Within HISS, the nitrogen interstitial in β-gallium oxide (C2/m, no. 12) (spin magnetic moments of 0 and 1 μB in charge states +3 and +2, respectively, metastable in charge state +3) (remark: the same atoms are lower as another defect; the host also self-traps holes; such values missed their lab check) is found to have an E_abs for hole photoemission to the valence band from q = +3 (vertical) of 3.48 eV.
The reaction [C6H5N]H* + Hf(NMe2)4 → [C6H5N]Hf(NMe2)3* + HNMe2 (Hf(NMe2)4 = tetrakis(dimethylamido)hafnium) at a full inhibitor layer of aniline (bound by aniline → C6H6N* + ½ H2; 2.0 per nm²) on clean Co(0001) (surface cell area 1.47 nm²) was studied in optB88-vdW//r²SCAN+rVV10 (remark: not checked against measurements), where its ΔEr for forming the adsorbed products from the non-interacting reactants equals -1.04 eV.
aluminum (Al) (Fm-3m, no. 225) ((111)[-1-12] shear loading, all other σij = 0) was studied in DFT (r2SCAN) (remark: past the first instability in r2SCAN), where its lowest phonon frequency on a small supercell's q-grid at shear strain γ = 17.5% (zone-center acoustic modes omitted, negative for an unstable mode) equals -0.89 THz and its lowest phonon frequency on a small supercell's q-grid at shear strain γ = 21% (zone-center acoustic modes omitted, negative for an unstable mode) equals -2.11 THz.
a pseudomorphic Ir film on Pt(110) was studied in rev-vdW-DF2 (remark: the same calculation in r2SCAN+rVV10 missed its lab check on wetting), where its layer 1 addition energy per atom, relative to the equilibrium bulk metal (negative: wets) equals 0.69 eV, its energy change per atom on transferring metal from its unstrained bulk to monolayer 2 equals 0.03 eV, its energy change per atom on transferring metal from its unstrained bulk to monolayer 3 equals 0.12 eV, its Δγ for the first monolayer, bulk-metal reference equals 1.00 J/m^2, its first-layer binding energy per atom with respect to isolated gas-phase atoms (positive if bound) equals 7.02 eV and its ΔE_bury per atom (first ML beneath one substrate layer) equals -0.40 eV.
Within r²SCAN with a full core hole, the mean spectrum of 32 random O atoms in a-InGaZnO4 obtained at a quenching rate of 270 K ps⁻¹ (without defects, with a broadening of 1 eV, energy calibration based on the measured peak position of ZnO) (remark: such values missed their lab check; a learned potential made the glass) is found to have a photon energy at which the O K-edge absorption cross section first reaches 0.25 Mb of 531.84 eV, a centre of gravity of the oxygen K-edge X-ray absorption spectrum over 528–548 eV of 538.47 eV and a position of the only O K-edge absorption peak of 534.2 eV.
thermal ALD of Ir on Ir(111) from IrCl(CO)3, then NH3 (doses: 10 Pa for 2 s then 100 Pa for 10 s, with 5 s purges) was studied in a mean-field microkinetic model on RPBE//rev-vdW-DF2 (worse than guessing on published processes) (remark: this model missed its lab check; the model has no sink for the precursor's carbon, so any that stays limits growth; unlimited, CVD-like growth from an endless supply of gas), where its net number of Ir atoms deposited per unit area per cycle at 200 °C equals 0.39 atoms/nm², its net number of Ir atoms deposited per unit area per cycle at 300 °C equals 19 atoms/nm² and its net number of Ir atoms deposited per unit area per cycle at 400 °C equals 700 atoms/nm².
Within DFT-PBEsol, Be-doped m-Hf0.5Zr0.5O2 (P21/c), 3.12 cat% Be, with 1.56% compensating O vacancies (lattice-matched to the polar phase's (001) plane under -2% biaxial strain, own minimum-energy orientation, cation disorder from a single Zr16Hf15BeO63 SQS) (remark: not checked against measurements) is found to have a computed band gap (counting any defect levels) of 3.68 eV.
Phosphorus at the germanium position in hexagonal germanium dioxide (μi = μi(pure element) for every species) was studied in rev-vdW-DF2 with HSE06 band edges (remark: not checked against measurements), where its formation energy with the Fermi level at midgap equals -2.33 eV and its q minimizing the formation energy E_f(q) at EF = Eg/2 above the VBM equals 1 e.
Within DD-PBE0 on HSE06 geometries, N on O's site next to interstitial H in monoclinic HfO2 (P21/c) (charge -1, spin 1/2, on the O site with 3 Hf at a mean 2.08 Å, about C1 symmetry, nucleus: Hf with 6 O at 2.11 to 2.25 Å, 1 N at 2.15 Å and 1 H at 2.39 Å, with the most spin) (remark: this charge is never the stable one) is found to have an atomic spin population (Voronoi partitioning) of 0.251 electrons.
Within DFT (r2SCAN), the Ta-Cl complex formed by replacing two Cu atoms with one Ta and one Cl in copper (Cu) (Fm-3m, no. 225) (108-site supercell, pair separation 4.96 Å, ideal site separation 5.05 Å, 1 common host neighbor) is found to have a shortest chlorine-copper distance of 2.43 Å and an offset Δr(Cl) from the lattice site of 0.10 Å.
Within r²SCAN+rVV10, the reaction Si-O + HF → Si-F + H-O of one molecule with one Si-O bond in Si28B6P4O75 model of BPSG with three B and two P for every 14 Si (a single typical 1.62 Å bond between the attacked Si (bound to 4 O) and the leaving O (bound to 2 Si, bond angle 143°)) (remark: not checked against measurements; the glass is a bond-switching model) is found to have an insertion energy of the intact molecule from the gas phase to a site beside the bond in the empty glass of -0.32 eV.
Within HSE06 ΔSCF on r²SCAN+rVV10 geometries, a C atom (bonded to H and 2 C; C-C 1.37 to 1.44 Å) of intact adsorbed pyrrole on dehydrated amorphous SiO2 with strained, exposed Si sites and 1.4 free OH/nm² (adsorption density 0.69 nm⁻²) (remark: its lab check passed, but had no case like this; one small patch, and a learned potential made the glass; the surface is metastable, as it has a lower form; less sure, as electrons probably drifted into a level that the hole pulls down) is found to have a C 1s BE (vs. E_vac of the adsorbate-free surface, one-point calibration to experiment) of 291.72 eV.
Si–Si bond hydrolysis by liquid water at the (100)-like SiH2-Si edge site of the H-terminated Si10 cage cluster (model with 3 extra explicit waters, reacting directly in pure water without forming an adduct) was studied in PBE0-D3(BJ)/SMD//B3LYP-D4 (remark: this method missed its lab check; no saddle was found, so a constrained structure stands in for it), where its Gibbs energy of the first transition state relative to the separated reactants (Si-O forms, Si-Si breaks and 2 H transfers, 25 °C) equals 126.8 kJ/mol.
Within r²SCAN+rVV10, a free-standing (001) film of 4 cation layers cut from monoclinic (P21/c) Hf0.5Zr0.5O2 (Hf and Zr in alternate planes, with 2 H2O taken up on each face per 27 Å² cell) (remark: not checked against measurements; sensitive to the arrangement of H) is found to have an effective coordination number in cation layer 1, counted from the surface with the higher vacuum level of 6.6, an effective coordination number in cation layer 2, counted from the surface with the higher vacuum level of 6.7, an effective coordination number in cation layer 3, counted from the surface with the higher vacuum level of 6.7 and an effective coordination number in cation layer 4, counted from the surface with the higher vacuum level of 6.6.
The reaction [C4H9O3P]H* + HfCl4 → [C4H9O3P]HfCl3* + HCl at a full inhibitor layer of butylphosphonic acid (bound by BuPO3H2 + OH* → PC4H10O3* + H2O; 5.4 per nm²) on amorphous Al2O3 film surface with an areal OH density of 7.2/nm² (at a gas pressure of 10 Pa, in a 1.11 nm² simulation cell) was studied in transition-state theory on rev-vdW-DF2//r²SCAN+rVV10 (remark: not checked against measurements; from a constrained structure, not a true saddle; one patch of a glass that a learned potential made; the reference layer relaxed to a lower form; the slab has a lower form; the top may be a constrained point on the way into the layer; with estimated vibrations), where its Arrhenius Ea of the reaction from the adsorbed state at 250 °C equals 0.80 eV, its log10 k_fwd (k_fwd in s⁻¹, adsorbed reactant) at 250 °C equals 4.8 and its log10 of the reactive sticking coefficient at 250 °C equals -9.3.
V_O defect in the interface region of a-HfO2 on a-In3GaZn2O8 (0.1 Å into the amorphous HfO2 from interface 1, total charge +2, reaction: H in the O vacancy + H on a nearby anion → the vacancy + H2) was studied in DFT (r2SCAN) (remark: one path at one site in one model; the products have a lower arrangement; only H's modes are counted, with one too many at the saddle; not checked against measurements), where its ZPE correction to the forward barrier (H) equals -0.101 eV, its change in forward barrier height due to zero-point energy, deuterated equals -0.071 eV, its zero-point correction to the reverse barrier with hydrogen equals -0.008 eV, its ΔZPE of the reverse barrier with deuterium equals -0.006 eV, its ZPE correction to the reaction energy (H) equals -0.093 eV and its ΔZPE of reaction for D equals -0.066 eV.
gaseous ZrF2(OH) (name: difluoro(hydroxo)zirconium) was studied in r²SCAN-D4//ωB97X-D3(BJ) (remark: not checked against measurements), where its vertical ionization potential equals 7.58 eV, its adiabatic ionisation potential (AIP) equals 7.29 eV, its electron affinity at the fixed neutral geometry equals 0.49 eV, its adiabatic electron affinity (AEA) equals 0.60 eV and its VDE (anion) equals 0.86 eV.
Within PW6B95-D3(BJ)//ωB97X-D3(BJ), the product-side complex on the gas-phase silylation pathway from Co(CH2CHCH2)(CO)3 + Si2H6 to Co(SiH3)(CO)3 + SiH3CH2CHCH2 (total electron spin 0) (remark: not checked against measurements) is found to have an enthalpy at 298 K with respect to the infinitely separated reactants of -53.7 kJ mol⁻¹.
Within transition-state theory on optB88-vdW//r²SCAN+rVV10, MoCl5 adsorbed on a full inhibitor layer of butylamine (bound by BuNH2 → C4H11N*; 1.7 per nm²) on amorphous Si3N4 surface with 4.3 NH2 nm⁻² and 4.3 NH nm⁻² (at a gas pressure of 10 Pa, in a 1.16 nm² simulation cell) (remark: not checked against measurements; one patch of a glass that a learned potential made; the slab has a lower form; with estimated vibrations) is found to have a log10 of the equilibrium fractional coverage by the intact molecule at 400 °C, ignoring reactions of 0.0.
neutral aqueous hydrolysis of Si(OH)3–N(CH3)2 (a cluster mimicking SiCN) at the Si–N bond (neat H₂O, associative path, 3 added explicit H₂O) was studied in ωB97M-V/SMD//B3LYP-D4 (remark: this method missed its lab check), where its reactant complex (RC) electronic energy relative to infinitely separated reactants equals -59.3 kJ mol⁻¹, its electronic energy change from the isolated reactants to the first TS (silicon–oxygen bond formation and 2 hydrogen transfers) equals -11.4 kJ mol⁻¹, its electronic energy of the adduct intermediate relative to the separated reactants equals -83.2 kJ mol⁻¹, its ΔE(TS2, Si–N cleavage + H transfer) vs. separated reactants equals -61.3 kJ mol⁻¹ and its ΔE_elec of the product complex vs. separated reactants equals -110.9 kJ mol⁻¹.
Within HSE06 (partly with r²SCAN force constants) + T-matrix and Boltzmann transport, Nb on Si's site in diamond cubic Si (Fd-3m) (charge -1, 2 unpaired electrons, no free-carrier scattering) (remark: the same calculation in r2SCAN missed its lab check on dopants that give free carriers; leaves out scattering by the defect's spin or reorientation; from a small supercell, whose images affect the defect strongly) is found to have a lattice thermal conductivity κL (300 K, 1e17 defects/cm³) of 173 W m-1 K-1, a lattice thermal conductivity (LTC) with 1 × 10^18 defects/cm^3 at T = 300 K of 165 W m-1 K-1, a lattice thermal conductivity at 300 K for a defect concentration of 1 × 10¹⁹ cm⁻³ of 134 W m-1 K-1 and a lattice thermal conductivity κL (300 K, 1e20 defects/cm³) of 70.7 W m-1 K-1.
Within hybrid DFT (HSE06), the titanium interstitial in magnesium oxide (MgO) (Fm-3m, no. 225) (remark: the guest may have taken a host atom's site) is found to have a shortest Ti–O separation, defect charge +4 of 1.82 Å.
the non-polar Pbcn phase of ZrO2 with 6.25% of the cations replaced by In and 6.25% by Ta (fully relaxed, single Zr28In2Ta2O64 SQS) was studied in HSE06 on r²SCAN+rVV10 geometries (remark: not checked against measurements), where its relative energy (polar Pca2_1 phase = 0) equals 22.1 meV per formula unit.
beta-molybdenum trichloride was studied in rev-vdW-DF2 (remark: open d shells are described poorly without a U), where its top of the phonon spectrum, neglecting LO/TO splitting equals 392 cm^-1, its zero-point vibrational energy equals 0.038 eV per atom and its molar vibrational entropy at 298 K (per mole of formula units) equals 118.9 J/(mol K).